Calculated properties

According to DFT (PBEsol), Al4B2As3Sb3 in Cm has a G_VRH of 43.13 GPa, an isotropic Young's modulus in the Voigt–Reuss–Hill (VRH) scheme of 108.2 GPa, a Poisson's ratio (Hill) of 0.254 and a Vickers hardness (empirical model) of 6.513 GPa. At the MS-PBEl level, the point defect Fe_Cu in stannite-type Cu2CdSnS4 (substitution level 1/8) (remark: doubtful: it includes the strain energy of another functional's geometry) shows an energy of substitution of 0.22 eV.